With HSE06@PBE, we obtain for monoclinic ordered Ga₀.₇₅Al₀.₂₅As₀.₂₅P₀.₅Sb₀.₂₅ in Pm a calculated energy band gap of 1.09 eV.